Formula, Space group, Functional, θ_D from elastic constants [K]
TiAu4, "Pnma, orthorhombic", EAM (force field), 169.1
Ir2In5, "C2/c, monoclinic", GGA-PBEsol, 202.0
Sn3HfO8, C222, HSE06 hybrid DFT, 399.6
Al3PO7, "R3m, rhombohedral", GGA-PBEsol, 792.1
Ga5AlAs2Sb4, C2, PET-MAD-S 1.6 (machine-learned potential), 277.3
Sn2Ge3C, "P3m1, trigonal", GGA-PBEsol, 300.2
Heusler TiCo2Al, -, rVV10, 559.7
Heusler FeCo2In, Fm-3m, BEEF-vdW, 369.2